Calculated properties

bare (111)-oriented rhodium surface, O atom (in C4CrO4; bonded to C, and to Rh of the surface; one of 2 alike) of reacted Cr(CO)6 (split into C4CrO4 (on Rh) and 2 × CO (on Rh)), coverage 1.01 per nm² by r2SCAN ΔSCF on r2SCAN+rVV10 geometries (remark: its lab check passed, but had no case like this; other products may be lower) => core-level O 1s binding energy (from the Fermi level, calibrated to one measured line) 531.00 eV
reaction HCOOH* → HCO* + OH* on Ru(0001) precovered with 1.3 (Cp) per nm², 1.59 nm² cell by rev-vdW-DF2 (remark: this method missed its lab check on clean surfaces' barriers; the clean surface's cell may differ in width) => energy of the transition state less that on the clean surface, both relative to the gas -0.04 eV
cubic Y₂O₃ (Ia3̄, cubic), H at an interstitial site adjacent to H at an interstitial site, charge +1, spin 1/2, about C1 symmetry, nucleus: Y with 6 O at 2.28 to 2.30 Å and 1 H at 2.44 Å, 2.44 Å from the atom with the most spin by DFT-HSE06 (remark: this charge is never the stable one) => net spin on the atom (in its Voronoi cell) -0.002 electrons, net s spin on the atom (in its PAW sphere) -0.002 electrons, net p spin on the atom (in its PAW sphere) -0.003 electrons, net d spin on the atom (in its PAW sphere) -0.001 electrons, net f spin on the atom (in its PAW sphere) 0.003 electrons
short-circuited W(110)/ZrO₂(001)/W(110) capacitor with a polar Pca2_1 film, 8 cation planes thick, bcc W strained to fit the film, abrupt single-domain model, polarization counted from cubic fluorite, with 1/2 O removed for each outermost cation at its top interface, polarized toward the top interface by r2SCAN+rVV10 (remark: the same calculation in HSE06 missed its lab check) => electron barrier (interface that the polarization points away from) 1.53 eV, electron barrier (interface that the polarization points toward) 1.34 eV, hole barrier (interface that the polarization points away from) 2.89 eV, hole barrier (interface that the polarization points toward) 3.08 eV
Na_1 on bare monoclinic ZrO₂(1̄11) by transition-state theory on PBEsol with r2SCAN+rVV10's prefactor (remark: the same calculation in r2SCAN+rVV10 missed its lab check on barriers) => rate per path of hopping in the easiest direction (25 °C) 110000 s⁻¹, rate per path of hopping in the easiest direction (100 °C) 3.8e+06 s⁻¹, rate per path of hopping in the easiest direction (250 °C) 2.1e+08 s⁻¹, rate per path of hopping in the easiest direction (400 °C) 1.9e+09 s⁻¹
gas-phase reaction WF₆ + CH₃SH → W(CH₃S)F₅ + HF by r2SCAN-D4//ωB97X-D3(BJ) (remark: the same calculation in ωB97M-V missed its lab check on activation energies) => activation enthalpy at 298 K (from separated reactants, singlet path) 76.1 kJ/mol
cubic RuSi (Pm3̄m, cubic), vacancy-mediated migration of Mo, on Si's site, paired with a vacancy of Si by optB86b-vdW on r2SCAN geometries (remark: the same calculation in r2SCAN missed its lab check; an upper bound) => activation energy of diffusion at a fixed vacancy concentration 2.66 eV
Si(100)-(2×1), with one Cl on each dimer atom, etch step (*Si)2(*SiCl)SnCl + Cl2(g) → (*Si)2SnCl2 + *SiCl2 (Cl2 breaking the Sn-Si dimer bond; Sn in place of the reacting Si atom), 1.18 nm² cell by r2SCAN+rVV10 (remark: not checked against measurements; other bonds change too; the product isn't quite the equation's) => reaction energy (from the separated reactants to the product) -1.83 eV
aqueous cleavage of the Hf-O bond of Hf(OH)3-OZr(OH)3 (a cluster model of doped or mixed HfO2) by water, 3 further explicit waters, in pure water, hydrolysis by r2SCAN-D4/SMD//B3LYP-D4 (remark: this method missed its lab check; includes the metal's uptake of water; the metal may hold too few waters; forms with a further bridge, which can be much lower, were left out) => Gibbs energy of the reactant complex relative to the separated reactants (25 °C) -93.1 kJ/mol, Gibbs energy of the transition state relative to the separated reactants (Hf-O breaks, 25 °C) -46.1 kJ/mol, Gibbs energy of the product complex relative to the separated reactants (25 °C) -60.8 kJ/mol
Pt(MeCp)Me3 adsorbed on bare Cu2O(111), coverage 0.81 per nm², intact by RPBE-D3//r2SCAN+rVV10 (remark: not checked against measurements; partly dissociated, with a bond stretched by over 18%) => adsorption energy (negative if bound) -2.06 eV
gas-phase dissociative electron attachment e⁻ + V(OH)(OEt)3 → V(OEt)3 + OH⁻ by r2SCAN-D4//ωB97X-D3(BJ) (remark: not checked against measurements) => thermochemical threshold energy at 0 K 2.64 eV
short-circuited TiN(111)/HfO₂(001)/TiN(111) capacitor with a polar Pca2_1 film and Ti-terminated electrodes, 8 cation planes thick, rock-salt TiN strained to fit the film, abrupt single-domain model, polarization counted from cubic fluorite, with 1/2 O removed and 1/2 N added for each outermost cation at its top interface, polarized toward the top interface by r2SCAN+rVV10 (remark: not checked against measurements; a band edge is near the Fermi level in r2SCAN+rVV10, so carriers may spill into the film) => out-of-plane electric field in the film (negative if it opposes the polarization) -4.5 MV/cm
O vacancy in the vicinity of the a-SiO₂/a-La₂O₃ interface, 2.2 Å into the amorphous La2O3 from interface 2, at a site bonded to 4 La by DFT-r2SCAN (remark: one site in one model; a metastable level in HSE06; the glass itself may hold the carrier; not converged with the cell's size; a lower structure may be missing; the same calculation in HSE06 missed its lab check) => transition level above valence band of amorphous La2O3 (+2/0) 3.19 eV
zircon-type HfSiO₄, Y substitutional on Hf adjacent to the O vacancy, charge 0, spin 1/2, about Cs symmetry, nucleus: Hf with 7 O at 2.06 to 2.24 Å, 3.14 Å from the atom with the most spin by DFT-HSE06 (remark: this charge is never the stable one) => net spin on the atom (in its Voronoi cell) 0.039 electrons, net p spin on the atom (in its PAW sphere) 0.001 electrons, net d spin on the atom (in its PAW sphere) 0.015 electrons
amorphous mixed oxide of indium, gallium and zinc in the atomic proportions 2:3:1, Ga atom (bonded to 5 O; 3.75 Å from the defect) at interstitial H (charge -1; as H on metal; nearest metals Zn at 1.7 Å, Ga at 2.0 Å, In at 2.2 Å, In at 2.3 Å and Zn at 2.9 Å) by HSE06 on r2SCAN geometries (remark: such values missed their lab check; a learned potential made the glass; usually not the lowest form at this charge) => quadrupole coupling C_Q of ⁷¹Ga 11.1 MHz
diamond-cubic Ge, Sb–vacancy pair (E center), in its lowest form at each charge by DFT-HSE06 => lowest principal value of the elastic dipole (positive if it expands the crystal) (charge -2, Fermi level at the valence band top) -9.6 eV, middle principal value of the elastic dipole (positive if it expands the crystal) (charge -2, Fermi level at the valence band top) -2.0 eV, highest principal value of the elastic dipole (positive if it expands the crystal) (charge -2, Fermi level at the valence band top) -1.0 eV
orthorhombic RhSi (Pnma, orthorhombic), vacancy-mediated migration of Ir, starting from Ir on Si's site and a vacancy of Si, whose lowest pair has Ir moved to Rh's site, axes b < a < c, rich limits set by the pure elements or spontaneous vacancies, ignoring other compounds by DFT-r2SCAN (remark: this method missed its lab check; may not be converged with the cell's size; diffusion in real samples may be far faster) => activation energy of diffusion with equilibrium vacancies (Rh-rich) 1.56 eV, activation energy of diffusion with equilibrium vacancies (Si-rich) 3.25 eV
SiH₂I₂ adsorbed on the I-precovered Si-terminated C54-TiSi₂(111) surface (5.9 I/nm²), 1.36 nm² cell by r2SCAN+rVV10//rev-vdW-DF2 (remark: the same calculation in rev-vdW-DF2 missed its lab check on clean surfaces; a pose with a barely broken bond is lower; an adsorbed state may be short-lived; it may split as it lands; the layer has a lower arrangement that the search missed; it binds differently on the clean surface) => change in adsorption energy from the clean surface (positive if weaker) 0.00 eV
Al_Sn in free-standing monolayer SnO by DFT-HSE06 => most stable charge with Fermi level in mid gap 1 e, highest stable charge 1 e, lowest stable charge -1 e
α-cristobalite SiO2(101) with 4.9 F per nm², ligand transfer F* + AlH(CH3)2 → H* + AlF(CH3)2, which hands H to a top Si atom (originally bonded to 3 O and 1 F), 1.63 nm² cell by ωB97M-V//r2SCAN+rVV10 (remark: not checked against measurements) => adsorption energy before reaction (negative if bound) -0.53 eV, reaction energy (from the separated reactants to the separated products) -0.51 eV, reaction energy (from the separated reactants to the adsorbed products, before desorption) -1.11 eV, desorption energy of the gaseous product 0.60 eV
niobium replacing one molybdenum atom 0.1 Å below the tetragonal MoSi₂(110) surface terminated by molybdenum and silicon by BEEF-vdW on rescaled rev-vdW-DF2 geometries (remark: the same calculation in rev-vdW-DF2 missed its lab check on pure metals) => substitution energy (Nb taken from solid Nb, Mo returned to solid Mo) -0.09 eV, segregation energy (from the like site 4.6 Å deep, negative if this site is favored) -0.32 eV
wurtzite AlN, Ca substitutional on Al adjacent to H at an interstitial site, net spin 1 μB at charge -1 and 0 μB at charge -2 by DFT-HSE06 (remark: one charge is never the lowest (negative U); the pair isn't bound at some charges) => transition level above valence band (-1/-2) 2.82 eV, transition level below conduction band (-1/-2) 2.78 eV
cubic V₃Si (Pm3̄n, cubic), V lattice sites left vacant at random, 6.2 per 100 lattice sites, or 8% of the V sites, begun with parallel moments by DFT-PBEsol => density of states at the Fermi level 1.1 states/(eV atom)
YF3(010), reaction Y(Me2amd)2* + F* + H(Me2amd)(g) → Y(Me2amd)3* + HF(g) (Me2amd = N,N'-dimethylacetamidinate) at a top Y atom (originally bonded to 8 F), 1.66 nm² cell by RPBE//r2SCAN+rVV10 (remark: not checked against measurements; a state may be metastable) => reaction energy of the ligand's uptake 2.30 eV